Cu2Mg2Sr2BaP4 (P-3) was studied in HSE, where its calculated minimum direct energy gap equals 1.54 eV, its calculated Eg (with SOC) equals 0.99 eV, its volumetric mass density equals 4.08 g cm⁻³ and its energy relative to competing phases equals 19 meV atom⁻¹.
the beryllium hafnium nitride Be2HfN2 (P6_3/mmc) was studied in G0W0 with spin-orbit coupling, where its calculated VBM–CBM gap equals 1.40 eV.
the potassium gallium oxide KGaO2 (Pbca) was studied in HSE, where its calculated minimum direct energy gap equals 4.95 eV, its volumetric mass density equals 3.83 g cm⁻³ and its energy relative to competing phases equals -132 meV atom⁻¹. As measured, it has a density of 3.78 g/cm³.
the copper zinc selenide Cu2ZnSe2 (P-4m2) was studied in r²SCAN, where its formation enthalpy equals -0.29 eV atom⁻¹.
CsTh2AsP2 (P-3m1) was studied in r²SCAN+rVV10, where its formation enthalpy equals -1.34 eV atom⁻¹.
Within r²SCAN+rVV10, the barium yttrium oxide Ba5YO6 (C2/m) is found to have a formation enthalpy of -2.93 eV atom⁻¹.
Within r²SCAN+rVV10, LiMgCd2ZnAlS6 (P1) is found to have a magnetization M of 0.00 μB per atom.
Within r²SCAN+rVV10, CsPt4Ga3 (P4/mmm) (face: (0 0 1)) is found to have a surface energy weighted by Wulff facet area fractions of 0.81 J/m², an area fraction of the dominant facet family in the Wulff shape of 46 %, a Wulff shape flatness of 2.01, an elongation ratio of the Wulff shape of 1, a sphericity of the equilibrium crystal shape of 0.86 and an E_form (5 nm NP) of -0.323 eV atom⁻¹.
Within HSE, Sm2Ge2O7 (Fd-3m) (remark: 4f moments left out) is found to have a magnetization M of 0.00 μB per atom.
The (01-12) face of silver aluminum fluoride AgAlF6 (R-3) was studied in HSE06, as a correction to r²SCAN+rVV10 (remark: about 0.9 eV more on a face of like energy), where its HSE06 ionisation potential (IP) equals 10.92 eV and its HSE06 electron affinity of the most stable surface equals 8.03 eV.
the beryllium gallium telluride BeGa2Te4 (I-4) was studied in r²SCAN, where its ε∞ (r2SCAN) equals 8.98.
intermetallic BaNi5Ga3 (Pmma) was studied in r²SCAN, where its average volume per atom equals 16.0 Å³/atom.